compound  symmetry  system  functional  result
Y4Se3SCl4  #42  -  r2SCAN+D3(BJ)  a-axis length 8.057 Å; b-axis length 11.09 Å; lattice constant c 15.07 Å; mass per unit volume 3.779 g/cm^3; average distance from each atom to its closest neighbor 2.705 Å; minimum first-shell coordination distance d_min of Y 2.655 Å
CuHg2InSe4  I-4  +1% biaxial strain in the (001) plane  HISS  mean atomic volume 26.7 Å³ per atom
Sc6Mg2CO  #225  -  SevenNet-0 (machine-learned potential)  frequency of the lowest Γ-point optical mode (negative values denote imaginary frequencies) 100.6 1/cm
lithium indium sulfide  #166  -  MACE-MPA-0 (machine-learned potential)  C44 26.41 GPa; Hill-averaged Poisson ratio 0.241; speed of sound (longitudinal, polycrystalline) 4.931 km s⁻¹; transverse elastic wave velocity in the polycrystal 2.882 km s⁻¹; Debye characteristic temperature from elastic data 356.5 K